| Compound | Space group | Theory | Result |
|---|---|---|---|
| Sr2Cd2SbAsF2 | Pmma | r2SCAN+rVV10 | compression modulus 52 GPa |
| SrF$_2$(111) (Fm$\bar{3}$m) deposited on SrY$_2$O$_4$(001) (Pnma) | - | r2SCAN+rVV10 with HSE06 band edges | valence band offset of SrF$_2$ with respect to SrY$_2$O$_4$ -3.31 eV; conduction band offset of SrF$_2$ with respect to SrY$_2$O$_4$ 0.461 eV |